Computed values

SrAg₂GeTe₄ in #23 | r2SCAN+rVV10 | E_f: -0.53 eV per atom
Fe3Ni4Pd in Pmma | r2SCAN | E_f: -0.07 eV per atom